DFT results

Calculations on monoclinic ordered LiSrAs0.25P0.75 [Pm, #6] with B3LYP (remark: doubtful: it includes the strain energy of another functional's geometry) yield an energy of mixing from LiSrAs and LiSrP in the Pnma structure of 2.122 meV/atom.